Simulation summary

Crystal  System  Functional  Remark  Uncorrected E_add(H) relative to the stoichiometric interface and H2 at 0 K [eV per H added]
a shorted capacitor of polar (Pca21) HfO2 (001) between W(110) electrodes  8 cation planes thick, bcc W strained to fit the film, abrupt single-domain model, polarization counted from cubic fluorite, with 1/2 H added for each outermost cation at its top interface, polarized away from the top interface  RPBE on r2SCAN+rVV10 geometries  not checked against measurements; includes any change in the interface's reconstruction  -0.27